DFT (r2SCAN) gives InZr<sub>2</sub>(PO<sub>4</sub>)<sub>3</sub> (space group R-3c, rhombohedral) a ⟨q<sub>Bader</sub>⟩(In) of 0.91 e, a ⟨q<sub>Bader</sub>⟩(Zr) of 2.83 e, a ⟨q<sub>Bader</sub>⟩(P) of 3.91 e and a ⟨q<sub>Bader</sub>⟩(O) of -1.53 e.
hybrid DFT (HSE06) gives Y2ZnNiO6 (space group R-3) a calculated minimum direct band gap of 2.95 eV and a calculated fundamental gap including spin–orbit effects of 2.56 eV.
r²SCAN+U gives CoV<sub>3</sub>Sb<sub>2</sub>(PO<sub>4</sub>)<sub>6</sub> (space group P1, triclinic) an atomic volume of 13 A^3/atom.
r²SCAN+rVV10 gives Fr<sub>6</sub>I<sub>2</sub>Br<sub>3</sub> (space group C2/m, monoclinic) an atomic volume of 59 A^3/atom.
r²SCAN+rVV10 predicts that GeH<sub>3</sub>Cl (space group Cmc2<sub>1</sub>, orthorhombic) has a rate of change of the band gap with pressure of -93.1 meV/GPa, a calculated hydrostatic deformation potential of the gap (dE_g/dlnV) of 0.82 eV, a calculated a<sub>V</sub> (lowest direct gap) of 0.77 eV and a bulk modulus (K) of 8.8 GPa.
DFT (r2SCAN) predicts that V<sub>6</sub>NiAs (space group Pm-3, cubic) has a ⟨q<sub>Bader</sub>⟩(V) of 0.49 e, a ⟨q<sub>Bader</sub>⟩(Ni) of -1.40 e and a ⟨q<sub>Bader</sub>⟩(As) of -1.54 e.
r²SCAN+rVV10 predicts that Na<sub>2</sub>Mg(SO<sub>4</sub>)<sub>2</sub>·16H<sub>2</sub>O (space group P-1, triclinic) has a single-crystal elastic constant C45 of 2.6 GPa, a single-crystal elastic constant C46 of -0.3 GPa and a single-crystal elastic constant C56 of -0.9 GPa.
DFT (r2SCAN) predicts that FeNi<sub>5</sub> (space group C2/m, monoclinic) has a bulk modulus of 211 GPa.
DFT (r2SCAN) gives Zn<sub>8</sub>Al (space group I4/mmm, tetragonal) a worst-axis ρ<sub>0λ</sub> of 13.5 ×10⁻¹⁶ Ω m².
DFT (r2SCAN) gives Pt6AlGe (space group P4/mmm) a shear modulus μ of 78.4 GPa, an elastic modulus of 212 GPa, a Poisson's ratio of 0.35, a density ρ of 17.6 g cm⁻³, a bulk modulus (K) of 238 GPa and a universal anisotropy factor A<sub>U</sub> of 0.05.
DFT (r2SCAN) predicts that Ca2Ag3InSn4 (space group P-4m2) has a D(E<sub>F</sub>) with spin-orbit interaction of 0.21 per eV per atom.
DFT (r2SCAN) gives Ca<sub>3</sub>GaAlGe<sub>2</sub> (space group Imm2, orthorhombic) a number of 4s electrons per germanium atom in filled states of 1.5, a Ge 4s-band center vs. E<sub>F</sub> (occupied states) of -8.56 eV, a number of 4p electrons per germanium atom in filled states of 3.7 and a Ge 4p-band center vs. E<sub>F</sub> (occupied states) of -2.29 eV.
DFT (r2SCAN) predicts that Mg<sub>5</sub>Rh<sub>6</sub>Te (space group Cmmm, orthorhombic) has a g(E<sub>F</sub>) of 0.24 per eV per atom.
DFT (r2SCAN) gives MgTi<sub>5</sub>Rh<sub>6</sub> (space group Immm, orthorhombic) a number of 3d electrons per titanium atom in filled states of 2.8, a Ti 3d-band center vs. E<sub>F</sub> (occupied states) of -2.92 eV, a number of 4d electrons per rhodium atom in filled states of 8.4 and a Rh 4d-band center vs. E<sub>F</sub> (occupied states) of -3.52 eV.
DFT (r2SCAN) predicts that Ag<sub>3</sub>AuSe<sub>2</sub> (space group I4<sub>1</sub>32, cubic) has a single-crystal elastic constant C11 of 70.0 GPa, a single-crystal elastic constant C12 of 50.3 GPa and a single-crystal elastic constant C44 of 16.0 GPa.
DFT (r2SCAN) gives Ta<sub>6</sub>FeRu (space group I4/mmm, tetragonal) a g(E<sub>F</sub>) of 0.46 per eV per atom.
DFT (r2SCAN) predicts that Ti6GeSb2 (space group P-62m) has a mean Bader basin volume V<sub>Bader</sub> of Ti of 12.9 Å³, a mean Bader basin volume V<sub>Bader</sub> of Ge of 24.1 Å³ and a mean Bader basin volume V<sub>Bader</sub> of Sb of 30.3 Å³.
r²SCAN+U predicts that CaMg<sub>6</sub>NiO<sub>8</sub> (space group P4/mmm, tetragonal) has a single-crystal elastic constant C11 of 294 GPa, a single-crystal elastic constant C12 of 85.0 GPa, a single-crystal elastic constant C13 of 91.2 GPa, a single-crystal elastic constant C33 of 306 GPa, a single-crystal elastic constant C44 of 128 GPa and a single-crystal elastic constant C66 of 124 GPa.
DFT (r2SCAN) predicts that SrScPd2 (space group P4/mmm) has a CIELAB lightness L* of 79, an a* of 1, a CIELAB b* of 16 and a C* (CIELAB color) of 16.
DFT (r2SCAN) predicts that W<sub>3</sub>Al<sub>2</sub>GeSi<sub>3</sub> (space group C2, monoclinic) has an ε<sub>2</sub>^inter(3 eV) of 19 and an ε<sub>2</sub>^inter(5 eV) of 23.
DFT (r2SCAN) gives PdSn<sub>3</sub> (space group Cmce, orthorhombic) a number of 4d electrons per palladium atom in filled states of 9.3, a Pd 4d-band center vs. E<sub>F</sub> (occupied states) of -3.79 eV, a number of 5s electrons per tin atom in filled states of 1.6, a Sn 5s-band center vs. E<sub>F</sub> (occupied states) of -7.01 eV, a number of 5p electrons per tin atom in filled states of 2.4 and a Sn 5p-band center vs. E<sub>F</sub> (occupied states) of -3.51 eV.
DFT (r2SCAN) gives Mn<sub>3</sub>Pd<sub>20</sub>P<sub>6</sub> (space group Fm-3m, cubic) a μ_0M_s of 0.13 T and a P(E<sub>F</sub>) of -8 %.
DFT (r2SCAN) gives Ca<sub>2</sub>AuZn (space group P2<sub>1</sub>/m, monoclinic) a CIELAB lightness L* of 84, an a* of 5, a CIELAB b* of 11 and a C* (CIELAB color) of 12.
r²SCAN+rVV10 predicts that La<sub>3</sub>As<sub>2</sub>Se (space group P-3m1, trigonal) has an electric field gradient (EFG) V<sub>zz</sub> at arsenic nuclei of 1.09 ×10²¹ V/m², an arsenic electric field gradient (EFG) asymmetry parameter of 0.00, an As quadrupolar coupling magnitude of 8.18 MHz, a highest As NQR frequency of 4.09 MHz, an electric field gradient (EFG) V<sub>zz</sub> at selenium nuclei of -1.65 ×10²¹ V/m² and a selenium electric field gradient (EFG) asymmetry parameter of 0.00.